Simulation summary

tetragonal Cu₂DySi₂ [No. 139], under uniaxial strain of +2% in the [001] direction, other dimensions fixed by DFT (PBEsol) => uniaxial stress, positive in tension 4.349 GPa
cubic Co₃Cr [No. 221] by r2SCAN meta-GGA => density 9.332 g/cm³, mean distance to the nearest neighbour 2.433 Å, lattice constant a 3.440 Å, mean distance from the Co site to its 12 nearest neighbours 2.433 Å
orthorhombic Ag₃Cu₃Pt [No. 63] by r2SCAN meta-GGA => volume 14.6 Å³/atom
tetragonal As₂Se₂SnTe₂ [No. 119] by r2SCAN meta-GGA => volume 27.0 Å³/atom
monoclinic Ba₂O₆YZr [No. 12], +2.25% biaxial strain parallel to (010) by DFT (PBEsol) => calculated band gap 0.00 eV
orthorhombic SnTi₃, -1.5% biaxial strain parallel to (001) by AM05 => density of states within about 0.2 eV of the Fermi level 0.935 states/eV per atom, energy relative to the unstrained cell 6.731 meV/atom, mean in-plane stress, positive in tension -3.947 GPa
trigonal Fe₂Se₆Sr [No. 162], under 1.5 GPa by DFT (PBEsol) (remark: doubtful: the cells may differ in a second way, such as a distortion that only some of them made, so their differences needn't come from the stated change) => density of states within about 0.2 eV of the Fermi level 0.629 states/eV per atom, spin polarisation near the Fermi level -45.02 %, largest spin moment on one atom 0.868 μB
cubic Cu₃Li [No. 221] by HSE06 hybrid DFT (remark: doubtful: the k-mesh, or the interpolation on it, may be too coarse) => density of states within about 0.2 eV of the Fermi level 0.294 states/eV per atom, mean Fermi velocity 9.738 10⁵ m/s
trigonal Cr₂GaInO₈ [No. 164] by r2SCAN meta-GGA => volume 14.7 Å³/atom
hexagonal GeLuZn [No. 194] by rev-vdW-DF2 => formation energy -0.50 eV/atom
tetragonal Li₂MnSe₄Si [No. 121], +2.25% (001) biaxial strain, out-of-plane dimension fixed by r2SCANh => calculated band gap 2.92 eV
triclinic C₁₀H₅ClO₃ [No. 2], under 4 GPa by HSE06+D3(BJ) => electron effective mass 2.72 m_e